DFT results

Task: estimate the r2SCAN + one-dimensional multiphonon theory with HSE06 coupling result for the Ga_C defect in C (Fd-3m) (spin state with total moment 1 μB for defect charge 0 and 0 μB for defect charge -1) (remark: the carrier changes its orbital on the way; from an extrapolated curve; other routes probably dominate; such values missed their lab check badly, and real capture can be far faster).
Answer: direct NMP hole capture cross section, 300 K, charge state -1 1.2e-16 cm²

Q: What does LAK with a full core hole on r2SCAN geometries give for an O atom (neighbours Zn at 1.96 Å (which has 4 O), Zn at 2.01 Å (4 O), Zn at 2.03 Å (4 O), Zn at 2.05 Å (4 O)) in amorphous In-Ga-Zn oxide (In:Ga:Zn = 3:1:1) (defect-free, quenched sample 4, 1 eV broadening, energy scale calibrated to ZnO's measured peak) (remark: not checked against measurements; a learned potential made the glass)?
A: The O K-edge XAS peak cross-section (1st of 2 peaks) is 1.48 Mb and the O K-edge absorption cross section at the 2nd of 2 peaks is 0.42 Mb.

Q: What does transition-state theory on ωB97M-V//r2SCAN+rVV10 give for the ligand transfer O* + COCl2 → O-COCl* + Cl*, which hands Cl to a top Al atom (originally bonded to 3 O) on α-Al2O3 (0001), clean surface (surface area of 1.37 nm² per cell) (remark: not checked against measurements; the barrier may be largely the molecule's release from another site)?
A: The base-10 logarithm of the forward rate per unoccupied site in s⁻¹, from the gas at 1 Torr, 150 °C is 1.2, the base-10 logarithm of the forward rate per unoccupied site in s⁻¹, from the gas at 1 Torr, 250 °C is 1.2, the base-10 logarithm of the forward rate per unoccupied site in s⁻¹, from the gas at 1 Torr, 350 °C is 1.2, the log10(k/s⁻¹) from the adsorbed state at 150 °C is 2.0, the log10(k/s⁻¹) from the adsorbed state at 250 °C is 4.0 and the log10(k/s⁻¹) from the adsorbed state at 350 °C is 5.4.

Task: estimate the r2SCAN+rVV10//rev-vdW-DF2 result for Mo((CH3)3CN)2(CH3NCH2)(N(CH3)2) adsorbed on Mo(111) (remark: the same calculation in rev-vdW-DF2 missed its lab check).
Answer: formation energy w.r.t. Mo(s) + CH4(g) + NH3(g) + H2(g) 6.19 eV